{"formula": "D03 Fe3Ge", "xc": "r2SCAN+DMFT at 600 K with a fixed double counting", "resistivity's change with a tenth of the assumed scattering rate [%]": 4, "paramagnet's power factor at 600 K by DMFT [μW/(cm K²)]": 1.4, "paramagnet's electronic thermal conductivity at 600 K by DMFT [W/(m K)]": 8.9}
{"formula": "rorisite (CaClF)", "xc": "HSE", "theoretical least direct gap [eV]": 7.29}
{"formula": "RbInTe2", "sg": "I4/mcm", "xc": "r²SCAN", "formation energy [eV per atom]": -0.91}
{"formula": "InTa3N4", "sg": "Pm-3m", "case": "wavelength: 633, thickness: 10", "xc": "GGA-PBEsol", "mean absorption of a small sphere in water from 400 to 700 nm [μm² per μm³]": 36.8, "mean absorption of a small sphere in water from 700 to 1350 nm [μm² per μm³]": 1.03, "mean ε2 of the transitions between bands from 800 to 2500 nm": 44.6}